Calculated properties

crystal, system, theory, remark, specific resistance added to the clean boundary's [fΩ m²], specific resistance [fΩ m²], mean electron reflection probability [%], Landauer conductance per area [×10¹⁵ S/m²]
Cl-doped Σ3 (110) twist grain boundary of bcc Mo, "dopant on Mo site, 1.19 dopant atoms/nm²", LAK + Landauer transport, the same calculation in r2SCAN missed its lab check on pure metals' clean boundaries; may not be converged, 0.246, 1.04, 53.6, 0.5163
Ta at the (101̄2)[12̄10] symmetric tilt grain boundary in hcp Ru, "dopant on Ru site, 2.92 dopant atoms/nm²", r2SCAN + Landauer transport, this method missed its lab check on pure metals' clean boundaries; may not be converged, -0.005, 0.539, 48.4, 0.8974
"phosphorus at a Σ5 coincidence-site-lattice symmetric tilt boundary in fcc Cu, (210) plane and [001] tilt axis", "dopant on Cu site, 3.5 dopant atoms/nm²", r2SCAN + Landauer transport, this method missed its lab check on pure metals' clean boundaries; the solute changed the boundary's structure; may not be converged, 0.401, 0.543, 38.6, 0.7109